TlCuZrS3 (Cmcm), ion: Cu, by: vacancy, directions: 1 by r²SCAN (on a learned potential's structures, which DFT didn't relax again where its forces were small, with any size correction from that potential's own relaxations) => migration barrier for Cu by vacancies 1.14 eV